DFT results

tetragonal TaFe₆Ga [P4/mmm] / LAK / density of states within about 0.2 eV of the Fermi level 0.611 states/eV per atom / spin polarisation near the Fermi level -16.80 % / largest spin moment on one atom 2.530 μB
orthorhombic MgHg₂S₂Se [Cmc2₁] / r2SCAN / electron effective mass 0.12 electron masses
La2Co [R-3m], on the lattice of La2Rh / r2SCAN / density of states within about 0.2 eV of the Fermi level 1.043 states/eV per atom / mean Fermi velocity 3.477 10⁵ m/s
Ga2B3N4As [Imm2] / r2SCAN+D3(BJ) / density of states within about 0.2 eV of the Fermi level 0.122 states/eV per atom